a-InGaZnO4 (cooling rate 270 K/ps), O atom (bonded to 2 In and 1 Ga; 2.87 Å from the defect) at an O vacancy holding one H (charge +1; as H on metal; the missing O was bonded to 1 In, 1 Ga and 1 Zn; nearest metals Ga at 2.0 Å, In at 2.1 Å, Zn at 2.7 Å, In at 3.1 Å and Ga at 3.4 Å) by LAK on r2SCAN geometries (remark: such values missed their lab check; a learned potential made the glass) => quadrupole coupling C_Q of ¹⁷O 4.97 MHz
amorphous indium gallium oxide with an atomic In:Ga ratio of 1:1, O atom (bonded to 2 In and 1 Ga; 3.59 Å from the defect) at an O vacancy (charge 0; the missing O was bonded to 2 In and 1 Ga; nearest metals Ga at 1.5 Å, In at 1.7 Å, In at 2.7 Å, Ga at 3.1 Å and Ga at 3.2 Å) by r2SCAN meta-GGA (remark: such values missed their lab check; a learned potential made the glass) => quadrupole coupling C_Q of ¹⁷O 4.41 MHz, field-gradient asymmetry η 0.45